Calculated properties

Crystal & Space group & Case & Theory & Remark & Result & expt. \\
\hline
orthorhombic Rh$_{4}$AgLi & Pmmm & applied [010]–[001] shear of +3.6% & HSE06 & - & theoretical VBM–CBM gap 0.00 eV & - \\
cubic MgBe$_{3}$Se$_{4}$ & P$\bar{4}$3m & - & r2SCAN & - & formation enthalpy -1.00 eV per atom & - \\
Ba3Sc2Cu2O5S2 & I4/mmm & -0.75% uniaxial strain along [001] & r2SCAN & without LO-TO splitting & highest optical phonon frequency at Γ 721 cm-1 & - \\
hexagonal lanthanum disilicide (LaSi$_{2}$) & P6$_{3}$mc & - & HISS+SOC & - & theoretical VBM–CBM gap 0.00 eV & LaSi2 (C_c): band gap = 0 eV (a metal, no gap) \\
tetragonal Y$_{4}$Au$_{3}$Cd & P4/mmm & - & PBEsol & - & density of states N(E) averaged over approximately E$_{F}$ ± 0.2 eV 0.694 states/eV per atom; modulus of rigidity (Hill average) 32.80 GPa; Young's modulus E in the Hill approximation 87.08 GPa; elastic constant C$_{11}$ 122.3 GPa; elastic constant C$_{12}$ 68.52 GPa; elastic constant C$_{13}$ 66.84 GPa & - \\
YSc4GaN6 & P-3m1 & - & r2SCAN-L & - & hole effective mass m$_{h}$* harmonically averaged over directions 0.595 m_e & - \\
rhombohedral aluminum carbide & - & -2% (10$\bar{1}$0) biaxial strain & PBEsol & - & theoretical VBM–CBM gap 1.00 eV & unstrained Al4C3 (R-3m): band gap = 3.0 eV (approximate value) \\
tetragonal SbAsO$_{4}$ & I4$_{1}$/a & - & PBEsol & - & hole effective mass m$_{h}$* harmonically averaged over directions 1.013 m_e; elastic constant C$_{11}$ 204.4 GPa; elastic constant C$_{12}$ 165.4 GPa; elastic constant C$_{13}$ 97.49 GPa; elastic constant C$_{33}$ 185.2 GPa & - \\